First-principles data

Formula	Case	Method	Remark	Energy change on segregation from an interstitial site in bulk TiN (negative if energetically favourable) [eV]
interstitial F at the Σ5 (310)[001] symmetric tilt grain boundary in rock-salt TiN	lowest-energy interstitial site, one solute atom per 0.57 nm²	r2SCAN	not checked against measurements	-5.39